First-principles data

1. nickel(II) sulfide (NiS) [P6$_3$/mmc], on the lattice of NiSe: HSEsol magnetic moment 1.00 μB per atom
2. HfNi2 [Fd-3m], on the lattice of YNi2: LDA magnetic moment 0.00 μB per atom
3. RuRhAgCu [F$\bar{4}$3m]: r2SCAN magnetic moment 0.81 μB per atom
4. MoCoAgCu [I$\bar{4}$m2], on the lattice of MoCoNiCu: revPBE magnetic moment 0.00 μB per atom
5. CoCuGa2 [Fm-3m], on the lattice of CoCuAl2: PW91 magnetic moment 0.00 μB per atom
6. Ti$_2$CuGa [I4/mmm], on the lattice of Ti2CuAl: LDA magnetic moment 0.00 μB per atom
7. MoRhCo$_2$ [P4/mmm]: PBEsol magnetic moment 0.14 μB per atom
8. Ni3Ti2S2 [R-3m], on the lattice of Ni3Sn2S2: PBEsol magnetic moment 0.12 μB per atom
9. CoNi$_3$Al$_4$ [Im$\bar{3}$m]: PBE magnetic moment 0.10 μB per atom
10. VNb$_2$C [P6$_3$/mmc]: PBEsol (remark: not the ground state) magnetic moment 0.36 μB per atom
11. BaRh$_2$ [Fd$\bar{3}$m]: LDA (VWN) (remark: doubtful) magnetic moment 0.00 μB per atom
12. VFe$_2$Cd [Fm$\bar{3}$m]: LDA magnetic moment 0.25 μB per atom
13. LuNiSb [F$\bar{4}$3m], on the lattice of TiNiSb: LDA magnetic moment 0.00 μB per atom
14. L11 NiCu: LDA magnetic moment 0.00 μB per atom
15. Ta$_3$Ni [Pm$\bar{3}$m], on the lattice of Mo3Ni: LDA magnetic moment 0.00 μB per atom
16. AgIr [P4/mmm]: TPSS magnetic moment 0.36 μB per atom
17. Hf$_3$VN$_4$ [Pm$\bar{3}$m]: PBE (remark: not the ground state) magnetic moment 0.26 μB per atom
18. AgCo$_2$Ge [Fm$\bar{3}$m], on the lattice of LiCo2Ge: LDA (VWN) magnetic moment 0.00 μB per atom
19. CdCNi$_3$ [Pm$\bar{3}$m], on the lattice of MgCNi3: AM05 magnetic moment 0.00 μB per atom
20. NiAgRh$_2$ [I4/mmm], on the lattice of NiAgCu2: PBEsol magnetic moment 0.00 μB per atom
21. cobalt monogermanide (CoGe) [Pm$\bar{3}$m]: PBEsol magnetic moment 0.35 μB per atom
22. TaWTi$_2$ [F$\bar{4}$3m], on the lattice of TaWMo2: PW91 magnetic moment 0.28 μB per atom
23. Ti3Ni2 [P-3m1], on the lattice of Al3Ni2: PBE magnetic moment 0.34 μB per atom
24. VH2 [Fm-3m], on the lattice of NbH2: PBEsol magnetic moment 0.00 μB per atom